DFT results

Compound & Space group & System & Theory & Remark & Result \\
\hline
normal spinel Mg2SnO4 & Fd-3m & - & AM05 & - & energy relative to the Imma phase 32.10 meV per atom \\
TaMoS2Se2 & - & sheet & PBEsol & - & mean density of states in a window of roughly ±0.2 eV centred on E$_F$ 0.415 states/eV per atom \\
Ge$_2$Sb$_2$S$_5$ & - & 2D slab & PBEsol & - & VBM depth below vacuum 5.44 eV \\
Hf$_2$SrBaO$_6$ & Pmm2, orthorhombic & +2% biaxial strain in the (100) plane & r2SCAN & doubtful & hole conductivity effective mass (directional harmonic mean) 1.409 m0 \\